compound, space group, case, method, remark, "slope of the formation energy with tensile biaxial strain in the (001) plane (charge +2, Fermi level at the valence band top) [meV/%]", "slope of the formation energy with tensile strain under uniaxial stress along [100] (charge +2, Fermi level at the valence band top) [meV/%]"
monoclinic ZrO2, P21/c, "interstitial N, lowest-energy structure taken separately for each charge", DD-r2SCAN, the supercell may bias an open shell's anisotropy; not checked against measurements, -92, 20